MgY3Pd2CuAl2 (Amm2), neutral Y vacancy (site 2 of 2), 36-atom cell by PBEsol → N(E) within ~0.4 eV of E_F 0.633 states/eV per atom